First-principles data

formula  symmetry  theory  calculated band gap [eV]
CsScSnI6  P312  r2SCAN+rVV10  2.28
CdInGaTeSe$_{3}$  P1  r2SCAN+rVV10  1.55